{"formula": "Si(SO4)2", "sg": "P21/c", "xc": "DFT-HSE06", "formation energy [eV/atom]": -1.55}